| Crystal | Space group | Functional | High-frequency dielectric constant | ε_0 − ε_∞ | Optical index n | Optical birefringence | Below-bandgap Fresnel reflectance | Electronic dipole polarizability [Å³ per formula unit] |
|---|---|---|---|---|---|---|---|---|
| Gd3GaO6 | Cmc2_1 | r²SCAN and HSE06 | 3.81 | 10.7 | 1.95 | 0.032 | 0.104 | 16.0 |